Simulation summary

Compound & Symmetry & System & Functional & Result \\
\hline
Fe$_2$ScVO$_6$ & #146 & transition: Curie & HSE06 fit to orders, Monte Carlo & T$_C$ (HSE06, energy mapping) 333 K \\
RuAl2Sn4 & P4/mmm & - & DFT (r2SCAN) & volume per atom 22.1 Å³ per atom \\
FeCoAl$_2$ & #74 & - & DFT (r2SCAN) & energy change from FM to the most stable non-FM ordering -24 meV per magnetic atom \\
Mn2FeCo & P4/nmm & - & DFT (r2SCAN) & volume per atom 12.7 Å³ per atom \\
GeSeS$_3$ & #7 & - & r²SCAN+rVV10 & mass density 3.21 g/cm^3; formation energy with respect to competing phases 29 meV/atom; cohesive energy per atom 3.41 eV per atom \\
γ-CuBr & F-43m & (110) surface & DFT (r2SCAN) & ionization potential (IP) 5.17 eV \\
CaAg2VO4 & P1 & - & r²SCAN+U & volume per atom 14.5 Å³ per atom \\
CuIn4O3(OH)9 & P1 & - & hybrid DFT (HSE06) & computed band gap 2.62 eV \\
CmNi & #63 & - & DFT (r2SCAN) & bulk modulus B$_0$ 76 GPa \\
ordered Sr$_{0.25}$Ca$_{0.75}$MnO$_3$ & #26 & - & r²SCAN+U & largest local moment 2.53 μB; saturation magnetization 0.00 T; energy change from FM to the most stable non-FM ordering -26.5 meV per magnetic atom \\
NiCr$_3$O$_6$ & #7 & - & r²SCAN+U & magnetization M 0.00 μB per atom \\
wurtzite GeSi & P63mc & - & r²SCAN+rVV10 & magnetization M 0.00 μB per atom \\